When Bi2AlFeO6 (space group R3, rhombohedral) (+1.5% strain applied along the [0001] axis) is calculated with HSEsol (remark: not the ground state), the calculated band gap is 3.2 eV.
When CuCNTe (space group R3m) is calculated with GGA-PBEsol (remark: without LO-TO splitting), the highest zone-center phonon frequency is 2168 cm⁻¹.
We ran PET-OMAD-S (machine-learned potential) on HfTaNb2N4 (space group P2/m, monoclinic) and found that its formation energy is -1.4 eV per atom.
When MoP (space group P-6m2, hexagonal) (-1% equibiaxial strain in (0001)) is calculated with GGA-PBEsol, the lattice constant a is 3.177 Å, the lattice constant c is 3.193 Å, the density is 7.553 g/cm³, the mean distance to the nearest neighbour is 2.432 Å, the shortest distance from Mo to its first shell of neighbours is 2.432 Å and the longest distance from Mo to its first shell of neighbours is 2.432 Å. Experiment gives unstrained MoP (WC type, hexagonal, P-6m2) a = 3.23, c = 3.207 Å. Experiment gives unstrained MoP (hexagonal, P-6m2) a density of 7.34 g/cm³ (298 K).